Q: What does GGA-PBE give for CaPb2 (space group P63/mmc) (constrained to the CaIn2 lattice)?
A: The average DOS within approximately ±0.4 eV of the Fermi level is 0.456 states/eV per atom.

Q: What does LDA (VWN) give for FeCo3S8 (space group R-3)?
A: The average DOS within approximately ±0.4 eV of the Fermi level is 0.616 states/eV per atom, the spin polarisation near the Fermi level is 18.35 % and the largest atomic spin magnetic moment is 0.469 Bohr magnetons.

Task: estimate the GGA-PBEsol result for LiCo6P4 (space group P-6m2) ((10-10)-plane biaxial strain: +4.5%).
Answer: average DOS within approximately ±0.4 eV of the Fermi level 0.669 states/eV per atom

Task: estimate the r²SCAN result for Hf3WO8 (space group P-4m2).
Answer: average DOS within approximately ±0.4 eV of the Fermi level 0.298 states/eV per atom